{"formula": "In", "sg": "Im-3m", "case": "Ag substituting for In, 1 in 32", "xc": "r²SCAN", "remark": "doubtful: it includes the strain energy of another functional's geometry", "substitutional energy [eV]": 0.01}
{"formula": "Ti", "sg": "Cmmm, #65", "case": "substitutional Sc dopant (Sc_Ti) (14-fold site), +3% (10-10) epitaxial strain, dopant fraction 1/36", "xc": "PET-MAD-S 1.6 (machine-learned potential)", "substitutional energy [eV]": 0.16}